Computed values

[r²SCAN+rVV10] PtK2P2 (#63): V/N = 24 Å³/atom
[PBEsol] Ti2Nb2N5 (Cmcm): ΔE_f = -1.4 eV per atom
[r2SCAN] PdCo2Ca3N2 (#115): net magnetization = 0.0 μB per atom
[r²SCAN+rVV10] Tb5Ag2Sb (Fmmm), neutral Sb vacancy (remark: 4f moments left out): change in total cell magnetization due to one vacancy = -0.69 Bohr magnetons
[r2SCAN] Ba3Nb2VO9 (P-3m1): net magnetization = 0.0 μB per atom
[r2SCAN] TiAlYCaO6 (#7): bulk elastic modulus = 203 GPa
[HSE06] Na2(NH3)H2 (Cm): calculated smallest direct band-gap energy E_g,dir = 4.83 eV
[r²SCAN+U] ReCu3Ba4O12 (#139): ΔE_f = -1.9 eV per atom